{"compound": "La2Pt3Sn", "space_group": "P6_3/mmc, no. 194", "method": "r²SCAN", "real part ε1 of the complex permittivity for 633 nm light": 3.7, "imaginary part of the dielectric function at 633 nm": 21}
{"compound": "CoNi4Pd3", "space_group": "I4/mmm", "method": "r²SCAN", "real part ε1 of the complex permittivity for 633 nm light": -17, "imaginary part of the dielectric function at 633 nm": 19}
{"compound": "PdAuS2", "space_group": "R-3m, no. 166", "method": "r²SCAN", "real part ε1 of the complex permittivity for 633 nm light": 4.3, "imaginary part of the dielectric function at 633 nm": 15}
{"compound": "CaAuGe", "space_group": "Pnma, no. 62", "method": "r²SCAN", "real part ε1 of the complex permittivity for 633 nm light": 7.8, "imaginary part of the dielectric function at 633 nm": 14}